Calculated properties

Nb2VSe4 (C2/m) | r²SCAN | normalized volume derivative of the magnetic moment, (V/M)(dM/dV) 0.84 | inverse volume compressibility 85.0 GPa
BiPd₂F₈ (C2/m) | r²SCAN+rVV10 | normalized volume derivative of the magnetic moment, (V/M)(dM/dV) 0.67 | inverse volume compressibility 36.5 GPa